DFT results

Compound & Space group & Functional & Result \\
\hline
monoclinic Sc₃I₇Cl & Cm & r²SCAN+rVV10 & avg. Bader charge (Sc) 1.74 e; avg. Bader charge (I) -0.63 e; avg. Bader charge (Cl) -0.79 e \\
hexagonal V₄AgGaC₂ & P-6m2 & DFT (r2SCAN) & avg. Bader charge (V) 1.22 e; avg. Bader charge (Ag) -0.60 e; avg. Bader charge (Ga) -0.65 e; avg. Bader charge (C) -1.82 e \\
SrPdAuSi2 & I-4m2 & DFT (r2SCAN) & avg. Bader charge (Sr) 1.40 e; avg. Bader charge (Pd) -0.64 e; avg. Bader charge (Au) -0.96 e; avg. Bader charge (Si) 0.10 e \\
RhZnSn & P4/nmm & DFT (r2SCAN) & avg. Bader charge (Rh) -0.84 e; avg. Bader charge (Zn) 0.25 e; avg. Bader charge (Sn) 0.58 e \\
monoclinic tantalum pentafluoride & Cc & r²SCAN+rVV10 & avg. Bader charge (Ta) 3.26 e; avg. Bader charge (F) -0.65 e \\
MgGaCrO4 & P4122 & r²SCAN+U & avg. Bader charge (Mg) 1.75 e; avg. Bader charge (Ga) 1.94 e; avg. Bader charge (Cr) 1.86 e; avg. Bader charge (O) -1.39 e \\
orthorhombic Ag₂NiF₄ & Pbam & r²SCAN+U & avg. Bader charge (Ag) 0.76 e; avg. Bader charge (Ni) 1.48 e; avg. Bader charge (F) -0.75 e \\
Cs2ReIBr5 & I4mm & r²SCAN+rVV10 & avg. Bader charge (Cs) 0.85 e; avg. Bader charge (Re) 1.41 e; avg. Bader charge (I) -0.42 e; avg. Bader charge (Br) -0.54 e \\
trigonal RbInSnCl₆ & P312 & r²SCAN+rVV10 & avg. Bader charge (Rb) 0.88 e; avg. Bader charge (In) 1.76 e; avg. Bader charge (Sn) 1.35 e; avg. Bader charge (Cl) -0.67 e \\
tetragonal Fe₅CoRh₂ & I4/mmm & DFT (r2SCAN) & avg. Bader charge (Fe) 0.32 e; avg. Bader charge (Co) -0.22 e; avg. Bader charge (Rh) -0.70 e \\
monoclinic Tl₂LaAcS₄ & P2/m & r²SCAN+rVV10 & avg. Bader charge (Tl) 0.59 e; avg. Bader charge (La) 1.92 e; avg. Bader charge (Ac) 2.05 e; avg. Bader charge (S) -1.29 e \\
orthorhombic Zr₂AuZn & Amm2 & DFT (r2SCAN) & avg. Bader charge (Zr) 1.33 e; avg. Bader charge (Au) -1.76 e; avg. Bader charge (Zn) -0.90 e \\